* monoclinic WSSe (Cm), ultrathin sheet, 3L: PET-OMat-S+D3(BJ) (machine-learned potential) cleavage energy 0.55 J/m²
* orthorhombic SnPbGe2 (Pmn21): r2SCAN+D3(BJ) computed band gap 0.00 eV
* tetragonal Ge5C(100) slab (I-4m2), H-passivated thin film, t = 5.6 Å: GGA-PBEsol distance between the film's outermost nuclei other than H 3.970 Å, shortest distance between two atoms other than H 1.984 Å
* monoclinic YScTaNbO8 (P2): MACE-MPA-0 (machine-learned potential) formation energy -3.30 eV per atom
* tetragonal SrCu2Sb2(110) slab (P4/nmm), d_slab = 9.0 Å: r²SCAN density of states within about 0.2 eV of the Fermi level 0.420 states/eV per atom
* trigonal CdSiMoO6 (P312), neutral V_O center, 27-atom supercell, referenced to the pure elements: GGA-PBE (remark: doubtful: it includes the strain energy of another functional's geometry) formation energy 3.65 eV
* orthorhombic LaAg2(110) slab (Imma), d_slab = 6.0 Å: r2SCAN+SOC density of states within about 0.2 eV of the Fermi level 0.902 states/eV per atom
* TiAl2, (001) film, about 12 Å thick, with Si for the outermost Al: GGA-PBEsol density of states within about 0.2 eV of the Fermi level 0.522 states/eV per atom